Simulation summary

When C2 adsorbed on Ru(0001) precovered with 11.8 F per nm² (1.02 nm² cell) is calculated with r2SCAN+rVV10//rev-vdW-DF2 (remark: the same calculation in rev-vdW-DF2 missed its lab check on clean surfaces; the layer rearranges into a higher form than its reference, and a lower one may exist), the formation energy with CH4(g) and H2(g) as reference states is 5.38 eV and the weakening of adsorption relative to the clean surface (positive if weaker) is 2.25 eV.
We ran HISS on interstitial O in amorphous InGaZnO4 of low density (5.24 g/cm³) (at a site where it rests at charge 0 as a peroxide ion, with O bonded to In at 2.18 Å, In at 2.21 Å, and O bonded to Ga at 1.96 Å, In at 2.22 Å, Fermi level at the conduction band minimum, against ½O2) (remark: a learned potential made the glass; not checked against measurements, and a related check on crystals missed; one site in one model) and found that its E_f (q = 0) is 0.53 eV and its E_f (q = -2) is -2.88 eV.
We ran optB88-vdW//rev-vdW-DF2 on the Mo(C2H4)Cl4 adsorbate on Mo(110) (remark: the same calculation in rev-vdW-DF2 missed its lab check; some starts fell apart, so it may be short-lived) and found that its ΔEf [Mo(s), CH4(g), HCl(g), H2(g) reference] is -4.84 eV.
When star-C4 adsorbed on Rh(111) (star-C4: three bare carbon atoms around a fourth) is calculated with r2SCAN+rVV10//rev-vdW-DF2 (remark: the same calculation in rev-vdW-DF2 missed its lab check; the slab's lower magnetic state isn't used), the formation energy with CH4(g) and H2(g) as reference states is 7.76 eV.